Ba₃Nb₂TiO₉ (P3̄m1), neutral Nb vacancy, simulation box of 30 atoms by r2SCAN meta-GGA → density of states within about 0.4 eV of the Fermi energy 0.478 states/eV per atom
Ga₂Al₂P₃As (Pm), neutral interstitial Ga, simulation box of 32 atoms by HSE06 hybrid DFT → computed max. energy gap near E_F 1.066 eV, computed highest occupied to lowest unoccupied eigenvalue gap 0.000 eV
CoAg₃Al₃ (112̄0) (R3m), d_slab = 4.3 Å by r2SCAN meta-GGA (remark: doubtful: the cells may differ in a second way, such as a distortion that only some of them made, so their differences needn't come from the stated change) → density of states within about 0.2 eV of the Fermi energy 0.409 states/eV per atom, degree of spin polarisation around E_F 5.53 %
TaP (I41md), neutral Al interstitial, 36-atom cell by HSE06 hybrid DFT → computed highest occupied to lowest unoccupied eigenvalue gap 0.000 eV
SrAl4O7 (C2/c), As substituting for Al (site 1 of 2), 1 in 16 by r2SCAN meta-GGA → computed max. energy gap near E_F 4.079 eV, computed highest occupied to lowest unoccupied eigenvalue gap 4.079 eV [measured: SrAl4O7 (C2/c): optical gap = 5.11 eV (powder, doped with 15% Dy3+, combustion synthesis, UV absorption)]
TaMoS3Se (P-3m1), neutral Se-on-S antisite (site 3 of 3), 36-atom cell, from the pure elements by HSE06 hybrid DFT (remark: doubtful: it includes the strain energy of another functional's geometry) → E_form 0.46 eV
CdGeN2 (I-42d), Ag substituting for Cd, 6.25% Ag by HSE06 hybrid DFT (remark: doubtful) → computed max. energy gap near E_F 1.200 eV
Sc₅Pd₄Zn (P4/mmm), neutral Zn vacancy, simulation box of 40 atoms by SOGGA → density of states within about 0.4 eV of the Fermi energy 0.770 states/eV per atom